DFT results

amorphous InGaZnO4 with a low mass density of 5.53 g cm⁻³, O atom (of a hydroxyl; neighbours Ga at 1.90 Å (which has 5 O), Zn at 2.10 Å (4 O), Zn at 2.13 Å (4 O); H at 0.993 Å; 0.99 Å from the defect) at interstitial H (charge +1; as a hydroxyl; nearest metals Ga at 2.3 Å, Zn at 2.4 Å, Zn at 2.5 Å, Zn at 2.5 Å and Ga at 2.9 Å), broadening of 1 eV, energy axis shifted so the ZnO peak matches experiment by r²SCAN with a full core hole (remark: such values missed their lab check; a learned potential made the glass) -> O K-edge XANES onset energy at σ = 0.25 Mb 534.36 eV, O K-edge XAS intensity-weighted average energy (IWAE, 528–548 eV) 539.47 eV, position of the only O K-edge absorption peak 537.5 eV